Simulation summary

| Compound | Symmetry | System | Theory | Cell spin magnetic moment [μB] | Maximum site-projected spin moment [μB] |
|---|---|---|---|---|---|
| α-PbO2-type SnO2 | Pbcn | Be substituting for Sn, 1 in 8 | r²SCAN+rVV10 | 2 | 0.693 |